* Pt2Cu3Ag3 [No. 166], 1 + 1 superlattice: DFT-LDA density of states within about 0.4 eV of the Fermi level 0.410 states/eV per atom
* YRhIn2 [Cmcm]: DFT (PBEsol) energy of formation -0.67 eV/atom
* CdZn2BiSb [No. 156], 3 + 3 superlattice: DFT (PBEsol) density of states within about 0.4 eV of the Fermi level 0.299 states/eV per atom
* Cs2Tl2NiPdSe4 [Pmm2], 1 + 1 superlattice: Hartree-Fock computed band gap 5.87 eV